First-principles data

Crystal  Space group  Method  Occupied Cs p-band center [eV]
cesium hexafluorozirconate (Cs2ZrF6)  P-3m1  r2SCAN  -3.81